1. calcium titanium oxide (Ca4Ti4O11) (P1), (-111) slab: DFT (r2SCAN) E_surf 1.1 J/m²
2. GdNiO3 (gadolinium nickelate) (Pnma), (121) slab: DFT (r2SCAN) E_surf 1.4 J/m²
3. strontium silver germanide (SrAg2Ge2) (I4/mmm), (101) slab: DFT (r2SCAN) E_surf 0.9 J/m²
4. platinum indium silicide (Pt5InSi) (P4/mmm), (112) slab: DFT (PBEsol) E_surf 1.7 J/m²
5. Ho2O2Se (I4/mmm), (001) surface: DFT (r2SCAN) (remark: may be polar) E_surf 2.2 J/m²
6. Mg4Se3Te (R-3m), (01-15) slab: r2SCAN+rVV10 E_surf 0.5 J/m²
7. Al2As2O7Sr (R32), (10-11) slab: DFT (r2SCAN) (remark: may be polar) E_surf 1.3 J/m²
8. titanium tantalum carbide (TiTa2C2) (C2/c), (131) slab: DFT (r2SCAN) E_surf 2.2 J/m²
9. intermetallic Sr2NiRh2 (Cmce), (010) slab: DFT (PBEsol) E_surf 0.8 J/m²
10. rock-salt BaS (Fm-3m), (100) surface: r2SCAN+rVV10 E_surf 0.5 J/m²
11. palladium aluminum germanide (Pd4Al3Ge) (R3), (3-1-21) slab: DFT (r2SCAN) E_surf 1.4 J/m²
12. MAB phase manganese aluminium boride (Cmmm), (061) slab: DFT (r2SCAN) E_surf 1.9 J/m²
13. iron nickel silicide (Fe3NiSi) (P2_13), (211) slab: DFT (r2SCAN) E_surf 2.3 J/m²
14. sodium lanthanum ruthenium oxide (NaLa2RuO6) (P2_1/c), (011) slab: DFT (r2SCAN) E_surf 1.0 J/m²
15. neodymium indium telluride (Nd10In3Te3) (P-62m), (10-12) slab: DFT (r2SCAN) E_surf 0.8 J/m²
16. hafnium beryllium silicide (Hf2BeSi) (P2_1/m), (012) slab: DFT (r2SCAN) E_surf 2.2 J/m²
17. Hf2NbIn (Fm-3m), (111) surface: DFT (r2SCAN) E_surf 2.0 J/m²
18. As2Se5 (diarsenic pentaselenide) (Fdd2), (111) slab: DFT (r2SCAN) (remark: perhaps lowered by a distortion) E_surf 0.2 J/m²
19. CoScTe (F-43m), (331) surface, no spin: DFT (r2SCAN) (remark: may be polar) E_surf 1.4 J/m²
20. Ca2CrNbO6 (P21/c), (010) surface: DFT (r2SCAN) E_surf 1.5 J/m²
21. intermetallic Tc3Co (P6_3/mmc), (10-10) slab: DFT (r2SCAN) E_surf 2.7 J/m²
22. Sr2NbO4 (I4/mmm), (101) surface: DFT (r2SCAN) E_surf 0.9 J/m²
23. WTc2Si (Fm-3m), (111) surface: DFT (r2SCAN) E_surf 3.0 J/m²
24. C14 TiZn2 (P6_3/mmc), (11-23) slab: DFT (r2SCAN) E_surf 1.8 J/m²
25. CsLiSO3·2H2O (Cm), (100) slab: DFT (r2SCAN) E_surf 0.3 J/m²
26. calcium copper silicide (Ca2Cu2Si) (C2/c), (021) slab: DFT (r2SCAN) E_surf 0.9 J/m²
27. SrCaP2 (P-62m), (11-20) surface: DFT (r2SCAN) E_surf 0.8 J/m²
28. copper cadmium gallium telluride (CuCd2GaTe4) (I-42m), (102) slab: DFT (r2SCAN) E_surf 0.3 J/m²
29. Zr5CuSb3 (P63/mcm), (10-10) surface: DFT (r2SCAN) E_surf 1.2 J/m²
30. sodium lithium phosphide (Na2LiP) (P6_3/mmc), (0001) slab: r2SCAN+rVV10 E_surf 0.4 J/m²
31. HgBeTe2 (I-42d), (110) surface: r2SCAN+rVV10 E_surf 0.4 J/m²
32. Sc2Pt (Pnma), (101) surface: DFT (r2SCAN) E_surf 1.5 J/m²